Calculated properties

1. Ti5ZnIn4 in P4/mmm, no. 123: r2SCAN meta-GGA net magnetic moment 0.13 μB per atom
2. CeLuCu2O2S2 in P4mm, no. 99: r2SCAN meta-GGA net magnetic moment 0.00 μB per atom
3. CrNi2Ir in Pmm2, no. 25: r2SCAN meta-GGA net magnetic moment 0.00 μB per atom
4. YWO4 in C2, no. 5: r2SCAN+U net magnetic moment 0.00 μB per atom
5. MgFeSn2 in Cmcm, no. 63: r2SCAN meta-GGA net magnetic moment 0.00 μB per atom
6. NaIrF6 in R-3, no. 148: r2SCAN meta-GGA net magnetic moment 0.00 μB per atom
7. MoCoSi in P21/m: r2SCAN meta-GGA net magnetic moment 0.00 μB per atom
8. Rb3LiV2Cl9 in C2/m, no. 12: r2SCAN+U+rVV10 net magnetic moment 0.00 μB per atom